Calculated properties

DFT (LDA) gives SnHfO4 in P2_1/m a volume of 11.1 Å³/atom. rVV10 gives PtSn2S3Se3 in Cm (at 1 gigapascals) a volume of 23.0 Å³/atom. DFT-HSE06 predicts that NbCaB4 in P6/mmm has a volume of 10.4 Å³/atom. DFT-PBEsol predicts that AlGa3NSb3 in Pm has a volume of 22.9 Å³/atom. DFT-PBEsol gives Ga2Se2S in Cm a volume of 25.6 Å³/atom. DFT (LDA) predicts that SnNiCa in P4/nmm has a volume of 21.1 Å³/atom. r²SCAN+rVV10 gives GaZnPdRu in F-43m a volume of 13.5 Å³/atom. DFT-PBEsol predicts that Co2Ti2Dy in I4/mmm (under uniaxial strain of +1.5% in the [100] direction) has a volume of 16.4 Å³/atom.